Simulation summary

reaction of adsorbed RuF5 with adsorbed BH2 to form adsorbed RuF4 and BH2F on Ru(0001); r²SCAN+rVV10//rev-vdW-DF2 (remark: this method puts whole depositions too far uphill; a bond is so stretched that an adsorbate may be little more than its pieces); reaction energy (each species adsorbed separately): -1.27 eV
β-Si3N4(0001) terminated with 6.0 Cl/nm² and 6.0 NH/nm², reaction Cl* + SiMe3(NMe2) → NMe2* + SiMe3Cl (SiMe3(NMe2) = (dimethylamino)trimethylsilane), supercell area of 1.50 nm²; rev-vdW-DF2//r²SCAN+rVV10 (remark: not checked against measurements); reaction energy (from the separated reactants to the adsorbed products): -0.47 eV; reaction energy (from the separated reactants to the separated products): -0.18 eV; desorption energy of the gaseous product: 0.30 eV
elementary step SiH2Cl* + * → SiHCl* + H* on tetragonal WSi2(112) with Si termination; RPBE//rev-vdW-DF2 (remark: not checked against measurements); reaction energy (each species adsorbed separately): -0.25 eV
Cu(111) (clean surface), reaction C2H5S* + H2O → EtSH + OH* at a full inhibitor layer of ethanethiol (bound by EtSH → C2H5S* + ½ H2; 6.1 per nm²), supercell area of 1.48 nm²; rev-vdW-DF2//r²SCAN+rVV10 (remark: r2SCAN+rVV10 missed its lab check on layers' densities and losses); reaction energy (from the separated reactants to the adsorbed products): 0.90 eV; reaction energy (from the separated reactants to the separated products): 1.71 eV; reaction energy (from the separated reactants to the separated products, with the surface annealed): 1.24 eV; desorption energy of the gaseous product: 0.81 eV
bond scission in adsorbed SiHSiH to give 2 SiH* on Mo(321); rev-vdW-DF2 (remark: not checked against measurements); reaction energy (each species adsorbed separately): -0.26 eV
Si(001)-(2×1) with all other surface sites capped by Cl, reaction GeCl2(g) → GeCl2* (addition to dangling bonds; the Ge atom bridges the two sites) at the two atoms of one dimer (bare Ge and bare Ge), surface supercell of 2.36 nm²; rev-vdW-DF2//r²SCAN+rVV10 (remark: not checked against measurements); reaction energy (from the separated reactants to the product): -0.79 eV
Hf2Si2O5N2 in the amorphous state, reaction Hf-N + NH3 → Hf-NH2 + H-N of one molecule with one Hf-N bond, at one 2.01 Å bond picked for a low transition state and for a low product, with the attacked Hf bonded to 4 O and 2 N, and the leaving N to 2 Si and 1 Hf at angles of 121° and 138° to the bond; r²SCAN on r²SCAN+rVV10 geometries (remark: the same calculation in r2SCAN+rVV10 missed its lab check on reaction energies; a learned potential made the glass; other bonds change too; the search is unsure in glasses with a metal; the attacked bond doesn't fully break); reaction energy (from the free gas and the empty glass, negative if favourable): -1.20 eV
reaction MoO* → Mo* + O* on Mo/Si-terminated tetragonal MoSi2(110); optB88-vdW//rev-vdW-DF2 (remark: this method puts whole depositions too far uphill); reaction energy (each species adsorbed separately): 0.16 eV
reaction acac* → CH3C(CH)O* + CH3CO* on Al-terminated RuAl(100), acac: acetylacetonate; optB88-vdW//rev-vdW-DF2 (remark: not checked against measurements); reaction energy (each species adsorbed separately): 0.36 eV
non-crystalline Al2O3 with 7.2 surface OH groups per square nanometer, reaction phenol → OPh* + H* (by O-H scission), supercell area of 1.11 nm²; r²SCAN+rVV10 (remark: not checked against measurements; one patch of a glass that a learned potential made; the slab has a lower form); reaction energy (from the separated reactants to the adsorbed products): -1.19 eV
IrH(PF3)2* decomposition to IrH(PF3)* + PF3* on an Si-terminated IrSi(011) slab with axes labelled so that b < a < c; r²SCAN+rVV10//rev-vdW-DF2 (remark: this method puts whole depositions too far uphill); reaction energy (each species adsorbed separately): 0.22 eV
loss of the CH3CH(CH2)CH3 ligand from Al(CH3CH(CH2)CH3)F2* to form AlF2* and CH3CH(CH2)CH3* on the Al-terminated (110) surface of Al3Ti; RPBE//rev-vdW-DF2 (remark: this method puts whole depositions too far uphill); reaction energy (each species adsorbed separately): 0.42 eV
surface reaction CH3CH(CH3)NCHCH3_ads → CH3CH(CH3)NCCH3_ads + H_ads on NiSi(111), Ni/Si termination; RPBE//rev-vdW-DF2 (remark: not checked against measurements); reaction energy (each species adsorbed separately): -0.27 eV
reaction CH2CHCH2(a) → CH2CCH2(a) + H(a) on RhSi(011) in the MnP structure with Si termination (axes b < a < c); r²SCAN+rVV10//rev-vdW-DF2 (remark: not checked against measurements); reaction energy (each species adsorbed separately): 0.38 eV
scission of surface-bound CH2CH(CH)O into surface-bound CH2CHO and CH on Ir(111); rev-vdW-DF2 (remark: not checked against measurements); reaction energy (each species adsorbed separately): -1.12 eV
amorphous SiO2 with 4.1 OH per nm², reaction WCl5 → WCl4* + Cl*, 1.45 nm² cell; r²SCAN+rVV10 (remark: not checked against measurements; one patch of a glass that a learned potential made; the slab has a lower form); reaction energy (from the separated reactants to the adsorbed products): -1.25 eV